Computed values

Task: estimate the r2SCAN result for Ba2PdZn3Sn4 [P-4m2].
Answer: crystallographic density Dx 6.90 g/cm3

Q: What does r2SCAN give for Tm5Ge3C [P63/mcm]?
A: The crystallographic density Dx is 9.37 g/cm3.

Task: estimate the r2SCAN result for Mn3Co4Ge6 [#35].
Answer: crystallographic density Dx 8.06 g/cm3

Task: estimate the r2SCAN+U result for Sr2CrMoO6 [#14].
Answer: crystallographic density Dx 5.77 g/cm3

Q: What does r2SCAN give for Ba2CuIr3O12 [#12]?
A: The crystallographic density Dx is 7.62 g/cm3.

Q: What does r2SCAN give for K2Hg(BrO3)2(NO3)2 [#58]?
A: The crystallographic density Dx is 3.81 g/cm3.

Q: What does r2SCAN give for NdBO3 [P-1]?
A: The crystallographic density Dx is 5.52 g/cm3.

Task: estimate the r2SCAN result for Sr2Ag4In3Sn [#115].
Answer: crystallographic density Dx 6.95 g/cm3